{"formula": "Ca2FeIr4Ge3", "sg": "P-4m2", "case": "neutral Ge interstitial, 30-atom cell, from the pure elements", "xc": "LDA", "remark": "not the ground state; doubtful: it includes the strain energy of another functional's geometry", "E_form [eV]": 0.87}
{"formula": "Fe2AlCd11", "sg": "Cm", "xc": "MACE-MPA-0 (machine-learned potential)", "Voigt–Reuss–Hill shear modulus [GPa]": 16.46, "modulus of elasticity (Hill average) [GPa]": 44.66, "largest normal-mode wavenumber at the simulation cell's Brillouin-zone center [cm⁻¹]": 280.4, "ΔH_mix relative to FeAl6 (Cmcm) and FeCd6 (Cmcm) [meV/atom]": 34.51, "Poisson's ratio (Voigt–Reuss–Hill average)": 0.357, "isotropic aggregate V_P [km s⁻¹]": 3.058}
{"formula": "Zr2TiSnTe8", "sg": "No. 10", "case": "2D form, 1 layer", "xc": "r2SCAN+D3(BJ)", "mean NN distance [Å]": 2.836, "thickness d from the bottommost to the topmost atom [Å]": 3.606, "unit-cell parameter a [Å]": 6.907, "b [Å]": 7.989}
{"formula": "TlCdSbCl6 (11-20)", "sg": "No. 149", "case": "3.4 Å film", "xc": "HSEsol", "IP [eV]": 7.27}